Calculated properties

pristine ruthenium (0001) substrate, surface Ru atom (bonded to 9 Ru, and to Pt of the adsorbate; level with the adsorbate-free surface's top heavy atom; one of 3 alike) beside intact adsorbed Pt(MeCp)Me3, surface coverage 0.99 nm⁻²
functional: r2SCAN on r2SCAN+rVV10 geometries
remark: partly dissociated, with a bond stretched by over 18%; at best metastable, as a reacted form is lower
Ru Bader charge (ground state): 0.09 e
Q_Bader of Ru (final state, incl. core-hole charge): -0.21 e